LaRhGe3 (1 0 0) surface in I4mm, 8.9 Å thick; DFT (PBE); WF: 4.0 eV